compound; system; functional; remark; net Rh gain per ALD cycle at a substrate temperature of 100 °C [atoms/nm²]
thermal Rh ALD on Rh(111) (Rh(hfac)(CO)2/purge/N2H4/purge); doses: 10 Pa for 2 s then 100 Pa for 10 s, with 5 s purges, hfac: hexafluoroacetylacetonate; a mean-field microkinetic model on rev-vdW-DF2 (worse than guessing on published processes); "this model missed its lab check; the model has no sink for the precursor's carbon, so any that stays limits growth; no growth of Rh, with solid C favoured; that may be false, as this functional puts deposition too far uphill; not yet steady"; 0.0082